Calculated properties

Within r2SCAN with HSE06 band edges, the β-Ga2O3 (001)/CoSi2 interface (remark: this method failed its lab check) is found to have a Schottky barrier height for electrons of 0.29 eV and a Schottky barrier height for holes of 3.90 eV.
the AlGaN2 (10-10)/FeNi3 interface was studied in r2SCAN with HSE06 band edges (remark: this method failed its lab check), where its Schottky barrier height for electrons equals 2.19 eV and its Schottky barrier height for holes equals 1.99 eV.
a Nb (110)/TiCoSb (110) Schottky contact was studied in r2SCAN+rVV10 with HSE06 band edges (remark: this method failed a lab check: a barrier's change between two metals on one substrate), where its Schottky barrier height for electrons equals 0.53 eV and its Schottky barrier height for holes equals 0.87 eV.
the InAlAs2 (110)/ScRh interface was studied in r2SCAN with HSE06 band edges (remark: this method failed its lab check), where its Schottky barrier height for electrons equals 0.38 eV and its Schottky barrier height for holes equals 0.98 eV.
Within r2SCAN+rVV10 with HSE06 band edges, a ThNi2 (10-10)/Cu2CdSnTe4 (001) Schottky contact (remark: this method failed a lab check: a barrier's change between two metals on one substrate) is found to have a Schottky barrier height for electrons of 0.35 eV and a Schottky barrier height for holes of 0.17 eV.
Within r2SCAN with HSE06 band edges, ScPd2Ga on In2AsP(110) (remark: this method failed its lab check) is found to have a Schottky barrier height for electrons of -0.13 eV and a Schottky barrier height for holes of 0.88 eV.
Within r2SCAN with hybrid band edges, Ta0.7La0.3O2.2/GaN (remark: a learned potential made the glass; this method failed a lab check: barrier for electrons) is found to have a conduction band offset (Ta0.7La0.3O2.2 relative to GaN) of 1.595 eV.
As measured, Pd on Ga2O3 (β) has a Schottky barrier for electrons of 1.27 eV (single crystal, (010) face, 300 K, internal photoemission). Pd (001) deposited on Ga2O3 (0001) (corundum structure) was studied in r2SCAN+rVV10 with HSE06 band edges, where its Schottky barrier height for electrons equals 2.17 eV.
Within r2SCAN with HSE06 band edges, the AlGaAs2 (110)/Rh interface (remark: this method failed a lab check: a barrier's change between two contacts on one III–V crystal; this method failed a lab check: a barrier's change between two nitrides or other such compounds on Si or Ge) is found to have a Schottky barrier height for electrons of 0.93 eV and a Schottky barrier height for holes of 0.81 eV.
a Zr3Ge (110)/hexagonal MoS2 (0001) Schottky contact was studied in r2SCAN+rVV10 with HSE06 band edges (remark: this method failed a lab check: a barrier's change between two metals on one substrate), where its Schottky barrier height for electrons equals 0.63 eV and its Schottky barrier height for holes equals 0.82 eV.
Within r2SCAN with hybrid band edges, Ti0.6Si0.4O1.45N0.36/InP (remark: a learned potential made the glass; this method failed its lab check) is found to have a conduction band offset (Ti0.6Si0.4O1.45N0.36 relative to InP) of 1.77 eV and a valence band offset (barrier for holes) of 1.621 eV.
Within r2SCAN+rVV10 with HSE06 band edges, a PdTe2 (0001)/Dy2O3 (110) Schottky contact (remark: this method failed a lab check: a barrier's change between two metals on one substrate; 4f levels left out) is found to have a Schottky barrier height for electrons of 3.14 eV and a Schottky barrier height for holes of 2.35 eV.
Within HSE06, phosphorus replacing silicon at the interface between NiSi(101) and Si(111) (1.95×10¹⁴ per cm²) (remark: an idealized interface; the same calculation in r2SCAN failed its lab check) is found to have an electron injection barrier at the contact of 0.58 eV and a Schottky barrier height for holes of 0.58 eV.
Within r2SCAN with HSE06 band edges, WIr3 on AlGaAs2(110) (remark: this method failed its lab check) is found to have a Schottky barrier height for electrons of 0.72 eV and a Schottky barrier height for holes of 1.02 eV.
Within r2SCAN+rVV10 with HSE06 band edges, P63/mmc AuSn(10-11) on F-43m AlAs(110) (remark: this method failed a lab check: a barrier's change between two metals on one substrate) is found to have a Schottky barrier height for electrons of 1.01 eV and a Schottky barrier height for holes of 0.97 eV.
Rh(001) on MoO3(100) (molybdite structure) was studied in r2SCAN+rVV10 with HSE06 band edges, where its Schottky barrier height for electrons equals 0.39 eV.
HfSrO3/GaN was studied in r2SCAN with hybrid band edges (remark: a learned potential made the glass; this method failed a lab check: barrier for electrons), where its conduction band offset (HfSrO3 relative to GaN) equals 1.706 eV.
IrSi on c-BN(110) was studied in r2SCAN with HSE06 band edges (remark: this method failed its lab check), where its Schottky barrier height for electrons equals 3.36 eV and its Schottky barrier height for holes equals 2.42 eV.
Within r2SCAN+rVV10 with HSE06 band edges, Pmmn Cu3Al(100) on C2/m ZnV2O6(001) (remark: this method failed a lab check: a barrier's change between two metals on one substrate) is found to have a Schottky barrier height for electrons of 0.59 eV and a Schottky barrier height for holes of 3.00 eV.
Within r2SCAN+rVV10 with HSE06 band edges, Fm-3m LaMg3(111) on P63/mmc BN(0001) (remark: this method failed a lab check: a barrier's change between two metals on one substrate) is found to have a Schottky barrier height for electrons of 0.81 eV and a Schottky barrier height for holes of 4.70 eV.
RuAl (110) deposited on SrHfO3 (001) (orthorhombic perovskite structure) was studied in r2SCAN+rVV10 with HSE06 band edges, where its Schottky barrier height for electrons equals 2.31 eV.
Within r2SCAN with HSE06 band edges, the c-BN (001)/HfNi2Ga interface (remark: this method failed its lab check) is found to have a Schottky barrier height for electrons of 2.98 eV and a Schottky barrier height for holes of 2.80 eV.
Within r2SCAN with HSE06 band edges, the AlGaSb2 (001)/Ti5Si3 interface (remark: this method failed a lab check: a barrier's change between two contacts on one III–V crystal; this method failed a lab check: a barrier's change between two nitrides or other such compounds on Si or Ge) is found to have a Schottky barrier height for electrons of 0.57 eV and a Schottky barrier height for holes of 0.28 eV.
the N-terminated diamond (111)/Ti2Ga3 interface was studied in r2SCAN with HSE06 band edges (remark: this method failed its lab check), where its Schottky barrier height for electrons equals 0.85 eV and its Schottky barrier height for holes equals 4.45 eV.
Within r2SCAN with HSE06 band edges, the CdSe (0001)/LaPd3 interface (remark: this method failed its lab check) is found to have a Schottky barrier height for electrons of -0.39 eV and a Schottky barrier height for holes of 1.81 eV.
Pm-3m PrMg(110) on I41/amd HfSiO4(101) was studied in r2SCAN+rVV10 with HSE06 band edges (remark: this method failed a lab check: a barrier's change between two metals on one substrate; 4f levels left out), where its Schottky barrier height for electrons equals 2.50 eV and its Schottky barrier height for holes equals 4.79 eV.
the InAlAs2 (001)/Ni2B interface was studied in r2SCAN with HSE06 band edges (remark: this method failed its lab check), where its Schottky barrier height for electrons equals 0.66 eV and its Schottky barrier height for holes equals 0.70 eV.
VTe2/monolayer MoSSe (Se side down) was studied in r2SCAN+rVV10 with HSE06 band edges (remark: this method failed a lab check: a barrier's change between two contacts, against spectra), where its Schottky barrier height for electrons equals 1.196 eV and its Schottky barrier height for holes equals 0.751 eV.
Within r2SCAN with HSE06 band edges, the 6H-SiC (000-1)/SrVO3 interface (remark: this method failed its lab check) is found to have a Schottky barrier height for electrons of -0.15 eV and a Schottky barrier height for holes of 3.06 eV.
Within r2SCAN+rVV10 with HSE06 band edges, Au (001) deposited on MgGa2O4 (001) (spinel structure) is found to have a Schottky barrier height for electrons of 1.45 eV.
Zr0.6Mg0.4O1.37N0.15/InGaAs2 was studied in r2SCAN with hybrid band edges (remark: a learned potential made the glass; this method failed its lab check), where its conduction band offset (Zr0.6Mg0.4O1.37N0.15 relative to InGaAs2) equals 2.414 eV and its valence band offset (barrier for holes) equals 2.20 eV.
the InAlP2 (001)/NbPtSi interface was studied in r2SCAN with HSE06 band edges (remark: this method failed its lab check), where its Schottky barrier height for electrons equals 1.29 eV and its Schottky barrier height for holes equals 0.94 eV.